## Mg4RhNiAuAg (space group R3m), 1 + 1 superlattice
PET-OMat-S (machine-learned potential) results
formation energy per atom: -0.36 eV atom⁻¹

## Hg4Zn2TeSSe4 (space group Cm), 2/2 SL
r2SCAN meta-GGA results
formation energy per atom: -0.40 eV atom⁻¹

## GaAu3Te2Se2 (space group Fmm2), 1/1 SL
r²SCAN+D4 results
formation energy per atom: -0.11 eV atom⁻¹

## Gd2SbO2 (space group I4/mmm)
MACE-MPA-0 (machine-learned potential) results
formation energy per atom: -2.77 eV atom⁻¹

## RuFeSrBaO6 (space group R-3m), 2/2 SL
DFT-LDA results
remark: doubtful: it includes the strain energy of another functional's geometry
formation energy per atom: -2.35 eV atom⁻¹

## TiN (titanium nitride)
r2SCAN meta-GGA results
formation energy per atom: -1.98 eV atom⁻¹
experimental value: formation enthalpy = -338 kJ/mol (cubic, 298 K)

## SrNi2Ge (strontium nickel germanide) (space group R-3m)
AM05 results
remark: doubtful: it includes the strain energy of another functional's geometry
formation energy per atom: -0.38 eV atom⁻¹

## ScRh2NiC (space group P4/mmm)
SevenNet-0 (machine-learned potential) results
formation energy per atom: -0.48 eV atom⁻¹

## HfNbPt2Ge2 (space group Pmn21)
GAM results
remark: doubtful: it includes the strain energy of another functional's geometry
formation energy per atom: -0.69 eV atom⁻¹

## intermetallic AgCu2 (space group Cmcm)
DFT (PBEsol) results
formation energy per atom: 0.09 eV atom⁻¹

## Zr4TaWAu2 (space group Pmma), 2 + 2 superlattice
r2SCAN meta-GGA results
formation energy per atom: -0.27 eV atom⁻¹

## Sc6SiGeS4 (space group Pmmm), 1/1 SL
r2SCAN meta-GGA results
formation energy per atom: -1.76 eV atom⁻¹

## intermetallic HfPtNi4 (space group F-43m)
SevenNet-0 (machine-learned potential) results
formation energy per atom: -0.56 eV atom⁻¹

## Ga3Al3N3P2As (space group P1), 2/2 SL
r2SCAN meta-GGA results
formation energy per atom: -0.63 eV atom⁻¹

## LN-type TiZnO3
BEEF-vdW results
formation energy per atom: -2.40 eV atom⁻¹
experimental value: TiZnO3 (R-3): formation enthalpy = -309.1 kcal/mol, or -2.681 eV/atom (298 K)

## Nb2Mo2C3 (niobium molybdenum carbide) (space group R-3m), 2/2 SL
DFT (PBEsol) results
formation energy per atom: -0.25 eV atom⁻¹

## intermetallic Y2AlSn2 (space group Immm)
PET-OMat-S (machine-learned potential) results
formation energy per atom: -0.57 eV atom⁻¹

## α-GeS
DFT-LDA results
remark: doubtful: it includes the strain energy of another functional's geometry
formation energy per atom: -0.36 eV atom⁻¹
experimental value: formation enthalpy = -69 kJ/mol (298 K)

## MoNbTaZrS8 (space group Cm), 1/1 SL
r²SCAN+D3(BJ) results
formation energy per atom: -1.25 eV atom⁻¹

## chalcopyrite ZnGeAs2
PBEsol+D3(BJ) results
remark: doubtful: it includes the strain energy of another functional's geometry
formation energy per atom: -0.07 eV atom⁻¹
experimental value: formation enthalpy = -73.2 kJ/mol, or -0.19 eV/atom

## IrSn4 (space group Ccce)
DFT-LDA results
remark: doubtful: it includes the strain energy of another functional's geometry
formation energy per atom: -0.25 eV atom⁻¹

## intermetallic Nb3Ti2Mo2 (space group R-3m)
r²SCAN+D3(BJ) results
formation energy per atom: -0.07 eV atom⁻¹

## U2SbAsSe2 (space group P-4m2), 1/1 SL
DFT (PBEsol) results
formation energy per atom: -0.82 eV atom⁻¹

## Cs2MnCdBr6 (cesium manganese cadmium bromide) (space group P-6m2), 2/2 SL
r²SCAN+rVV10 results
remark: not the ground state
formation energy per atom: -1.75 eV atom⁻¹

## intermetallic MoWPt4Co2 (space group Amm2), 1/1 SL
r2SCAN meta-GGA results
remark: doubtful: it includes the strain energy of another functional's geometry
formation energy per atom: -0.15 eV atom⁻¹

## RuB (ruthenium boride) (space group P-6m2)
MACE-MPA-0 (machine-learned potential) results
formation energy per atom: -0.32 eV atom⁻¹

## TiSnS4 (titanium tin sulfide) (space group P2221), 2/2 SL
DFT (PBEsol) results
formation energy per atom: -0.67 eV atom⁻¹

## BaAg2Sb2 (barium silver antimonide) (space group I4/mmm)
WC results
remark: doubtful: it includes the strain energy of another functional's geometry
formation energy per atom: -0.48 eV atom⁻¹

## CaSn2S3 (calcium tin sulfide) (space group P-3m1)
DFT (PBEsol) results
formation energy per atom: -1.02 eV atom⁻¹

## intermetallic Ni3Pd3Cd2 (space group P-3m1), 2/2 SL
rev-vdW-DF2 results
remark: doubtful: it includes the strain energy of another functional's geometry
formation energy per atom: -0.05 eV atom⁻¹

## BiAgPdBaSb (space group P4/nmm), 1/1 SL
TPSS results
remark: doubtful: it includes the strain energy of another functional's geometry
formation energy per atom: -0.62 eV atom⁻¹

## intermetallic MoPt2Pd2 (space group C2/m)
GAM results
remark: doubtful: it includes the strain energy of another functional's geometry
formation energy per atom: -0.09 eV atom⁻¹